DFT results

rhombohedral Hf₂CO (R3̄m), N(C), 14.3% N by DFT (PBEsol) => density of states N(E) averaged over approximately EF ± 0.4 eV 0.280 states/eV per atom